DFT results

At the PBE+D3(BJ) level, a neutral Se vacancy defect in trigonal Ga3InSeS3 (P3m1) (periodic cell with 32 atoms) shows a calculated largest gap near E_F of 0.405 eV and a calculated energy gap between occupied and unoccupied states of 0.405 eV.
At the DFT-HSE06 level, monoclinic TiZr2HfO8 (Pm) shows a calculated largest gap near E_F of 3.927 eV and a calculated energy gap between occupied and unoccupied states of 3.927 eV.
At the DFT-PBE level, triclinic Al13Ge2P12As3 (P1) (far configuration) shows a calculated largest gap near E_F of 0.959 eV and a calculated energy gap between occupied and unoccupied states of 0.000 eV.
At the PBE+D3(BJ) level, a neutral Ge-on-S antisite in GeS2 (P42/nmc) (24-atom cell) shows a calculated largest gap near E_F of 0.607 eV and a calculated energy gap between occupied and unoccupied states of 0.607 eV. In experiments on undoped GeS2 (amorphous), the optical gap is 3.07 eV.